DFT results

According to r²SCAN, an O atom (bonded to 2 In and 2 Zn; 3.08 Å from the defect) at interstitial H (charge -1; as H on metal; nearest metals In at 1.8 Å, In at 2.9 Å, Zn at 3.3 Å, In at 3.4 Å and Zn at 3.5 Å) in low-density amorphous structure of InGaZnO4 at 5.24 grams per cubic centimetre (remark: such values missed their lab check; a learned potential made the glass; usually not the lowest form at this charge) has a ¹⁷O C_Q of 1.93 MHz and a quadrupole asymmetry parameter η of 0.61.